Crystal & Symmetry & Theory & Remark & Result \\
\hline
intermetallic SrIr2Sn2 & I4/mmm & DFT (r2SCAN) & - & interband imaginary permittivity ε″ at 0.5 eV 43; interband imaginary permittivity ε″ at 0.75 eV 28; interband imaginary permittivity ε″ at 1 eV 17; interband imaginary permittivity ε″ at 1.25 eV 16; interband imaginary permittivity ε″ at 1.5 eV 13; interband imaginary permittivity ε″ at 2 eV 17 \\
VRhIr & Cmcm & DFT (r2SCAN) & - & optical reflectivity R at 450 nm 69 %; optical reflectivity R at 550 nm 71 %; optical reflectivity R at 633 nm 69 %; optical reflectivity R at 650 nm 68 % \\
tin hydride SnH4 & C2/c & r2SCAN+rVV10 shifted to the HSE06 gap & - & optical absorption edge at 1 μm⁻¹ (direct transitions only) 6.34 eV; calculated absorption onset relative to the band gap 0.50 eV; optical absorption edge at 10 μm⁻¹ (direct transitions only) 6.77 eV; optical absorption coefficient for vertical transitions at a wavelength of 589 nm 0.00 per μm; theoretical maximum power conversion efficiency of a 0.5 μm thick solar cell from direct absorption 0.0 % \\
potassium technetium phosphide KTcP & P4/nmm & r2SCAN+rVV10 & - & average Bader charge of K 0.70 e; average Bader charge of Tc 0.31 e; average Bader charge of P -1.01 e \\
intermetallic Mg2Au3Al2 & C2/m & DFT (r2SCAN) & - & Au-5d N(EF) per eV per Au atom 0.069; Al-3p N(EF) per eV per Al atom 0.42 \\
orthorhombic perovskite SrUO3 & - & r2SCAN+U & - & C11 208 GPa; C12 87.7 GPa; C13 89.8 GPa; C22 190 GPa; C23 86.4 GPa; C33 193 GPa \\
Sr4BiTe2Br & I4/mmm & r2SCAN+rVV10 shifted to the HSE06 gap & - & calculated absorption onset relative to the band gap 0.06 eV; optical absorption edge at 10 μm⁻¹ (direct transitions only) 2.45 eV; optical absorption coefficient for vertical transitions at a wavelength of 589 nm 4.5 per μm; theoretical maximum power conversion efficiency of a 0.5 μm thick solar cell from direct absorption 27.8 % \\
PdAu5Sn8 & I-4 & DFT (r2SCAN) & - & formation enthalpy -0.03 eV atom⁻¹ \\
intermetallic YTi2Fe9 & R-3m & DFT (r2SCAN) & - & bulk modulus 141 GPa \\
intermetallic Y3Rh2Ga4 & C2/m & DFT (r2SCAN) & - & density of states at the Fermi level 0.58 per eV per atom \\
BaCeV2O8 & P-3m1 & DFT (r2SCAN) & - & average QTAIM atomic volume of Ba 25.2 Å3; average QTAIM atomic volume of Ce 16.5 Å3; average QTAIM atomic volume of V 7.7 Å3; average QTAIM atomic volume of O 18.3 Å3 \\
thallium copper chromium fluoride Tl3Cu2CrF9 & C2/m & hybrid DFT (HSE06) & - & calculated energy gap for one spin direction 4.09 eV \\
strontium lanthanum palladium antimonide SrLaPd2Sb2 & P6_3/mmc & r2SCAN+rVV10 & - & unscreened free-electron (Drude) plasma energy 3.39 eV; smallest principal value of unscreened ħω_p 0.62 eV; lowest volume plasmon energy Ep 11.89 eV; solar absorptance of an opaque sample 55 %; visible light transmittance of a 10 nm film 36 %; spectral extent of optical hyperbolicity 0.25 eV \\
LaV2Al20 & Fd-3m & DFT (r2SCAN) & - & formation enthalpy -0.22 eV atom⁻¹ \\
hafnium molybdenum boride Hf2MoB6 & P6/mmm & DFT (r2SCAN) & metallic, and in good metals electrons carry most of the heat & bulk-to-shear modulus ratio 1.25; longitudinal speed of sound 7.45 km s⁻¹; transverse wave speed cT 4.64 km s⁻¹; vm 5.11 km s⁻¹; θD 718 K; glass limit of κ_lat 2.1 W/m-K \\
rubidium protactinium neptunium selenide Rb2Pa2NpSe6 & C2/m & r2SCAN+rVV10 & - & electric field gradient Vzz at Rb -4.08 ×10²¹ V/m²; EFG asymmetry (Rb) 0.02; magnitude of e²qQ/h at the Rb site 13.2 MHz; highest nuclear quadrupole resonance frequency of rubidium 6.59 MHz \\